Simulation summary

formula	symmetry	system	method	remark	result
amorphous In-Ga-Zn-O (In:Ga:Zn = 5:1:3)	-	In atom (bonded to 5 O at 2.02 to 2.36 Å), quenched, defect-free, sample ID 3	r²SCAN	such values missed their lab check, which had only other elements; a learned potential made the glass	quadrupole coupling constant C_Q of ¹¹⁵In 203 MHz; EFG tensor asymmetry 0.76
Gd-doped polar orthorhombic Hf$_{0.5}$Zr$_{0.5}$O$_2$ (Pca2₁) with Gd on 6.25% of cation sites and charge-compensating vacancies on 1.56% of O sites	-	epitaxially strained to the (001) plane of the polar phase at -1% biaxial strain, in its own lowest-energy orientation, single Hf$_{15}$Zr$_{15}$Gd$_2$O$_{63}$ SQS	HSE06 on r²SCAN+rVV10 geometries	not checked against measurements; 4f levels left out	calculated band gap (counting any defect levels) 4.9 eV
nitrogen vacancy near the Si$_3$N$_4$/Si(001) interface	-	depth 2.3 Å in a-Si$_3$N$_4$ from interface 2, site with 3 Si bonds, Fermi level at the Si valence-band maximum, referenced to N$_2$ molecules	r²SCAN	one site in one model; includes a wider rearrangement of the stack; probably a metastable form; not checked against measurements	formation energy for a defect charge of -1 4.23 eV
IGZO	P2/m, no. 10	nearest-neighbor Sn$_{\mathrm{In}}$–Zn$_{\mathrm{Ga}}$ pair, Ga and Zn ordered in rows, charge +1, spin 1/2, on the In site with 6 O at a mean 2.19 Å, about Cs symmetry, nucleus: O with 1 Ga at 1.94 Å and 2 Zn at 2.06 to 2.07 Å, with the most spin	HSE	-	isotropic ¹⁷O hyperfine constant A$_{iso}$ -53.4 MHz; axial component of the ¹⁷O hyperfine tensor, (A∥ − A$_{iso}$)/2 -121 MHz; ¹⁷O quadrupole coupling constant -12.4 MHz; asymmetry parameter of the electric-field-gradient (EFG) tensor 0.20; integrated spin magnetization in the atom's Voronoi volume 0.791 electrons; atomic s spin population ρ$_s$ (PAW sphere) 0.012 electrons
BFCl$_2$⁺ → Cl⁺ + BFCl in the gas phase	-	-	ωB97M-V//ωB97X-D3(BJ)	not checked against measurements	energy of dissociation at 0 K 6.52 eV
an extra Y atom in amorphous SiO2	-	charge +3, Fermi level at mid-gap, mean over cells' lowest sites	PBEsol on r²SCAN geometries	not checked against measurements; a learned potential made the glass	E$_{sol}$ vs. bulk Y 0.79 eV; solution energy with a gas-phase Y atom as reference -3.83 eV
α-cristobalite SiO$_2$ (101) with a trimethylsiloxy grafting density of 2.4 nm⁻² and a surface OH density of 2.4 nm⁻²	-	surface Si atom (bonded to 3 O, and to O of the adsorbate; 3.8 Å below the adsorbate-free surface's top heavy atom) beside adsorbed atomic O, coverage = 0.61/nm2	HSE06 ΔSCF on r²SCAN+rVV10 geometries	its lab check passed, but had no case like this; one of several forms of this termination; at best metastable, as a reacted form is lower; a bond of the surface opens	Si 2p3/2 XPS binding energy referred to the vacuum level of the surface before adsorption and calibrated to a single measured peak 107.87 eV; Si 2p3/2 binding energy shift relative to the substrate peak 0.00 eV
bare (0001) surface of α-Al$_2$O$_3$	-	C atom (bonded to 2 H, C and Al, and to Al of the surface) of intact adsorbed AlEt3, coverage = 0.73/nm2	r²SCAN+rVV10	at best metastable, as a reacted form is lower	minimum C–H bond length 1.09 Å; distance from C to its farthest bonded H neighbor 1.11 Å; length of the C–C bond 1.54 Å; bonded C–Al distance 2.29 Å; d(C–Al_surf) 2.04 Å; Δz above the uppermost heavy atom of the adsorbate-free surface 2.4 Å
amorphous In-Ga-Zn-O (In:Ga:Zn = 2:1:2)	-	O vacancy (charge +1; the missing O was bonded to 1 In, 1 Ga and 1 Zn; nearest metals In at 2.1 Å, Zn at 2.2 Å, Ga at 2.5 Å, Zn at 3.4 Å and Zn at 3.5 Å)	r²SCAN	not checked against measurements; a learned potential made the glass; it may ionize in a larger cell; this form is never the stable one in HSE06	root-mean-square width of the entire electron spin resonance spectrum arising from indium, gallium and hydrogen hyperfine interactions 299.4 mT; standard deviation of the full EPR spectrum due to In, Ga and H hyperfine splittings excluding the largest-contributing nucleus 22.3 mT; spin participation ratio (as a fraction of a cell of about 160 atoms) 0.056
amorphous In-Ga-Zn-O (In:Ga:Zn = 1:1:2)	-	Ga atom (bonded to 4 O; 3.76 Å from the defect) at an O vacancy (charge 0; the missing O was bonded to 1 In, 1 Ga and 2 Zn; nearest metals Zn at 1.8 Å, Ga at 2.1 Å, In at 2.5 Å, Zn at 2.6 Å and Zn at 2.9 Å)	HSE06 on r²SCAN geometries	such values missed their lab check; a learned potential made the glass	C_Q(⁷¹Ga) -12.6 MHz
Zn impurity at the Σ5 (310)[001] symmetric tilt grain boundary in face-centered cubic Cu	-	one solute per 0.81 nm² of boundary area	RPBE	only its sign in r2SCAN was checked against measurements	Δ(2γ_int) per solute atom in the Rice-Wang model, solute in the as-cleaved position (negative = embrittling) -0.04 eV
gas-phase oxygen transfer MoO2(acac)2 + CO → MoO(acac)2 + CO2	-	acac: acetylacetonate	transition-state theory with Eckart tunneling on ωB97M-V//ωB97X-D3(BJ)	this method missed its lab check on rates; spin-contaminated	log10 P$_{rxn}$ (per collision, T = 100 °C, high-pressure limit) -22.9; log10 P$_{rxn}$ (per collision, T = 200 °C, high-pressure limit) -19.0; log10 P$_{rxn}$ (per collision, T = 300 °C, high-pressure limit) -16.5; log10 P$_{rxn}$ (per collision, T = 400 °C, high-pressure limit) -14.7
β-phase Si$_3$N$_4$ (0001) surface with areal densities of 6.0 NH$_2$/nm² and 6.0 NH/nm²	-	band of the N-H stretch of weakly hydrogen-bonded NH bonded to two Si (one mode per cell) at the reacting site before the step N-MoF5* + NH3 → N-MoF4(NH2)* + HF (earlier: MoF6 binds at N-H and loses F as HF; one surface proton had also moved), cell covering 1.5 square nanometres	r²SCAN+rVV10	-	avg. bond length (stretching bonds) 1.023 Å; Cartesian interatomic force constant along the bond 37.3 eV/Å²; hydrogen-bonding distance r(H···N) 2.21 Å
aqueous species Al(C$_4$H$_4$O$_4$)(H$_2$O)$_5$⁺	-	octahedral, singlet, ligand bound by 1 carboxyl O; ligand, in any protonation state: succinate	ωB97M-V/SMD//B3LYP-D4 with no outer waters	-	IAO charge on Al 1.52 e; intrinsic atomic orbital charge on the succinate ligand -1.36 e; mean net charge per inner-sphere water molecule in the intrinsic atomic orbital basis 0.17 e; intrinsic atomic orbital (IAO) charge of the most positive hydrogen 0.458 e
clean molybdenum (110) surface	-	reaction Mo(CO)6 → Mo(CO)6* (between the inhibitors) at a full inhibitor layer of butylamine (bound by BuNH2 → C4H10N* + ½ H2; 5.9 per nm²), less one molecule per cell,, cell footprint 1.54 nm²	rev-vdW-DF2//r²SCAN+rVV10	not checked against measurements; its electronic state is in doubt; the top may be a constrained point on the way into the layer	activation barrier relative to the adsorbed state 1.86 eV
monoclinic (P21/c) Hf0.5Zr0.5O2 with Lu on 12.5% of the cation sites and Nb on 12.5% of the cation sites	-	stress-free, one quasi-random Hf12Zr12Lu4Nb4O64 cell	HSE06 on r²SCAN+rVV10 geometries	not checked against measurements	highest occupied energy level vs. that of the polar Pca2_1 polymorph, aligned on the anions 0.00 eV; ΔE$_C$ relative to the polar Pca21 phase (aligned at the anions) -0.18 eV